{"formula": "CuAu-ordered Al0.5Ga0.5As", "xc": "PBE", "mean atomic volume [A^3/atom]": 24.1}
{"formula": "HfTa3O8", "sg": "Cmmm", "xc": "SevenNet-l3i5 (machine-learned potential)", "compression modulus [GPa]": 248}
{"formula": "Ga5PAs4", "sg": "I-4", "case": "-1.5% biaxial strain in the (001) plane", "xc": "GFN1-xTB (tight binding)", "strain energy per atom [meV per atom]": 3.066, "average of the two in-plane principal stresses (tension taken as positive) [GPa]": -1.410}
{"formula": "ScRh6C2S2", "sg": "Pm", "case": "+2% biaxial strain in the (100) plane", "xc": "PBEsol", "theoretical VBM–CBM gap [eV]": 0.00}
{"formula": "BaPbHf2O6", "sg": "P4/mmm", "xc": "LDA", "E_form [eV per atom]": -3.40}
{"formula": "CdZn3Se4", "sg": "P-43m", "case": "+1.6% biaxial strain in the (001) plane", "xc": "PBEsol", "density [g/cm³]": 5.394, "nearest-neighbor distance averaged over all atoms [angstrom]": 2.482, "distance from cadmium to the closest atom in its first coordination shell [angstrom]": 2.613, "longest center-to-vertex distance in the Cd coordination polyhedron [angstrom]": 2.613, "strain along the (001) plane normal [%]": -2.049}
{"formula": "Co3PtSi4", "sg": "R3", "case": "shear strain of +1.2% between the [0001] and [1-100] directions", "xc": "PBE", "density of states within about 0.2 eV of the Fermi energy [states/eV per atom]": 0.451, "strain energy per atom [meV per atom]": 0.389, "shear stress [GPa]": 0.874}
{"formula": "Cs2NaBiF6", "sg": "P4/mmm", "xc": "PET-MAD-S 1.6 (machine-learned potential)", "remark": "without LO-TO splitting", "highest-frequency Γ mode without LO–TO splitting [cm-1]": 441}
{"formula": "CdHgZn2S4", "sg": "P1", "case": "Cm chemical order, 46% hetero-pairs", "xc": "HSE06@PBE", "theoretical VBM–CBM gap [eV]": 1.89}
{"formula": "ordered Ga1.5Al0.5O3", "sg": "R3", "xc": "PBE", "lattice constant a [angstrom]": 4.996, "c [angstrom]": 13.49, "density [g/cm³]": 5.674, "nearest-neighbor distance averaged over all atoms [angstrom]": 1.925}
{"formula": "PbSrHf2O6", "sg": "P-6m2", "xc": "PBEsol", "mean atomic volume [A^3/atom]": 15.1}
{"formula": "HfNbCN", "sg": "R3m", "case": "under uniaxial strain of +3% in the [1-100] direction", "xc": "CHGNet 0.3.0 (machine-learned potential)", "strain energy per atom [meV per atom]": 5.402, "longitudinal stress in uniaxial tension (+) or compression (−) [GPa]": 5.106}